Simulation summary

[DFT-r2SCAN] rhombohedral YTaRu3OsSn2 [R3m, No. 160]: theoretical density = 12.35 g cm⁻³, cohesive energy = 6.10 eV atom⁻¹, DOS at EF = 0.022 per eV per atom
[DFT-r2SCAN] tetragonal Ag2GaAlTe4 [I-42m, No. 121]: net magnetic moment μ = 0.00 Bohr magnetons per atom
[DFT-r2SCAN] Hf2As3 [P4/nmm]: E_f = -0.93 eV atom⁻¹
[DFT-HSE06] triclinic Ag2BeSiO4 [P1, No. 1]: calculated energy gap = 2.65 eV